compound, symmetry, case, method, remark, surface formation energy [J m-2]
InAu3Sn3, "R-3, #148", "(10-11)-oriented surface, 13.1 Å film", r²SCAN, -, 0.36
Y2FeGa6, "Fm-3m, #225", "(111)-oriented surface, 4.9 Å film", HSE06, doubtful: it includes the strain energy of another functional's geometry, 1.10
Ba4CaAg, "P4/mmm, #123", "(110)-oriented surface, 5.8 Å film", HSE06, doubtful: it includes the strain energy of another functional's geometry, 0.30
Pb2CdSnSe4, "R3m, #160", "(11-20)-oriented surface, 4.2 Å film", r²SCAN, -, 0.17
Mg2Rh3In, "P4/mmm, #123", "(110)-oriented surface, 4.4 Å film", PET-OMat-S (machine-learned potential), -, 1.35
Ta5Co, "Cmmm, #65", "(100)-oriented surface, 9.1 Å film", PET-OMat-S (machine-learned potential), -, 2.17
distrontium stannate (Sr2SnO4), "Cmce, #64", "(110)-oriented surface, 13.0 Å film", r²SCAN, -, 1.30
BaIr2PdGa4, "R-3m, #166", "(11-20)-oriented surface, 8.5 Å film", r²SCAN, -, 1.09
K5AuP2, "R-3m, #166", "(11-20)-oriented surface, 13.9 Å film", vdW-DF2, doubtful: it includes the strain energy of another functional's geometry, 0.50
ZrNi5Al4, "P4/mmm, #123", "(110)-oriented surface, 8.2 Å film", PET-OMat-S (machine-learned potential), -, 1.51
PtAg2, "P2/m, #10", "(100)-oriented surface, 13.9 Å film", PET-OMat-S (machine-learned potential), -, 0.90
In8Sn3, "C2/m, #12", "(110)-oriented surface, 4.3 Å film", r²SCAN, -, 0.41